r²SCAN+rVV10 run on a shorted capacitor of tetragonal (P4mm) PbZr0.5Ti0.5O3 (001) between SrO-ended SrNbO3(001) electrodes, 17 cation planes thick, ending in (Zr,Ti)O2, ordered alloy, cubic perovskite SrNbO3 strained to fit the film, abrupt single-domain model (remark: not checked against measurements) finished: lower principal strain of the electrode to fit the film (positive if tensile) = -0.9 %, higher principal strain of the electrode to fit the film (positive if tensile) = -0.9 %
r²SCAN+rVV10 run on ferroelectric t-BaTiO3(001) (P4mm) between (001)-oriented platinum plates with no voltage across them, monodomain ferroelectric of 17 cation planes with TiO2 terminations, biaxially strained by -3%, fcc platinum epitaxially strained to it, atomically sharp interfaces (remark: not checked against measurements) finished: lower principal strain of the electrode to fit the film (positive if tensile) = -2.3 %, higher principal strain of the electrode to fit the film (positive if tensile) = -2.3 %
r²SCAN+rVV10 run on shorted PbTiO3 FeCAP (P4mm phase, (001) orientation) with RuO2-terminated SrRuO3(001) on both sides, PbO-terminated film of 21 cation planes, cubic perovskite SrRuO3 electrodes coherently strained to the film, sharp interfaces, monodomain (remark: not checked against measurements) finished: lower principal strain of the electrode to fit the film (positive if tensile) = -1.0 %, higher principal strain of the electrode to fit the film (positive if tensile) = -1.0 %
r²SCAN+rVV10 run on a shorted capacitor of wurtzite Al0.67Sc0.33N (0001) between N-ended ZrN(111) electrodes, 8 cation planes thick, ordered alloy with zigzag chains of the rarer cation, rock-salt ZrN strained to fit the film, abrupt single-domain model (remark: not checked against measurements) finished: lower principal strain of the electrode to fit the film (positive if tensile) = 0.5 %, higher principal strain of the electrode to fit the film (positive if tensile) = 1.0 %
r²SCAN+rVV10 run on shorted PbZr0.5Ti0.5O3 FeCAP (P4mm phase, (001) orientation) with SrO-terminated SrRuO3(001) on both sides, 17 cation planes thick, ending in (Zr,Ti)O2, ordered alloy, cubic perovskite SrRuO3 strained to fit the film, abrupt single-domain model (remark: not checked against measurements) finished: lower principal strain of the electrode to fit the film (positive if tensile) = 1.7 %, higher principal strain of the electrode to fit the film (positive if tensile) = 1.7 %
r²SCAN+rVV10 run on wurtzite Al0.67Sc0.33N(0001) capacitor with N-terminated WN(0001) electrodes under short-circuit boundary conditions, single-domain ordered alloy film of 8 cation planes, less abundant cation in zigzag chains, atomically sharp contacts to NiAs-type WN strained to the film (remark: not checked against measurements) finished: lower principal strain of the electrode to fit the film (positive if tensile) = -0.3 %, higher principal strain of the electrode to fit the film (positive if tensile) = 0.2 %
r²SCAN+rVV10 run on a shorted capacitor of tetragonal (P4mm) PbTiO3 (001) between Pt(001) electrodes, 17 cation planes thick, ending in TiO2, at -3% biaxial strain, fcc Pt strained to fit the film, abrupt single-domain model (remark: not checked against measurements) finished: lower principal strain of the electrode to fit the film (positive if tensile) = -4.4 %, higher principal strain of the electrode to fit the film (positive if tensile) = -4.4 %
r²SCAN+rVV10 run on shorted FeCAP made of (001)-oriented Pca21 HfO2 and (0001)-oriented, boron-terminated ZrB2 electrodes, 8 cation layers thick, AlB2-type ZrB2 strained to match the film, abrupt interfaces, single domain, polarization referenced to cubic fluorite (remark: not checked against measurements) finished: lower principal strain of the electrode to fit the film (positive if tensile) = -5.0 %, higher principal strain of the electrode to fit the film (positive if tensile) = -4.8 %
r²SCAN+rVV10 run on t-BaTiO3(001) (space group P4mm) between Rh-terminated RhAl(001) electrodes in short circuit, 17 cation layers, BaO-terminated, CsCl-type RhAl strained to match the film, abrupt interfaces, single domain (remark: not checked against measurements) finished: lower principal strain of the electrode to fit the film (positive if tensile) = -5.7 %, higher principal strain of the electrode to fit the film (positive if tensile) = -5.7 %
r²SCAN+rVV10 run on a shorted capacitor of polar (Pca21) HfO2 (111) between Ru(0001) electrodes, 6 cation planes thick, hcp Ru strained to fit the film, abrupt single-domain model, polarization counted from cubic fluorite (remark: not checked against measurements) finished: lower principal strain of the electrode to fit the film (positive if tensile) = -0.5 %, higher principal strain of the electrode to fit the film (positive if tensile) = 2.1 %
r²SCAN+rVV10 run on wurtzite Al0.75Sc0.25N(0001) film sandwiched between two Ni(111) electrodes under short-circuit boundary conditions, tFE = 8 cation layers, ordered alloy (minority-cation zigzag chains), Ni (fcc) strained to the FE, abrupt interfaces, single domain (remark: not checked against measurements) finished: lower principal strain of the electrode to fit the film (positive if tensile) = -1.1 %, higher principal strain of the electrode to fit the film (positive if tensile) = -0.5 %
r²SCAN+rVV10 run on short-circuited Ru/wz-Al0.67Sc0.33N/Ru heterostructure with all layers (0001)-oriented, abrupt-interface single-domain model, film of 8 cation layers, zigzag-chain ordering of the minority cation, hcp Ru coherently strained to the film (remark: not checked against measurements) finished: lower principal strain of the electrode to fit the film (positive if tensile) = 0.3 %, higher principal strain of the electrode to fit the film (positive if tensile) = 0.8 %
r²SCAN+rVV10 run on ferroelectric t-PbZr0.5Ti0.5O3(001) (P4mm) between (001)-oriented silver plates with no voltage across them, 17 cation planes thick, ending in (Zr,Ti)O2, ordered alloy, fcc Ag strained to fit the film, abrupt single-domain model (remark: not checked against measurements) finished: lower principal strain of the electrode to fit the film (positive if tensile) = -2.4 %, higher principal strain of the electrode to fit the film (positive if tensile) = -2.4 %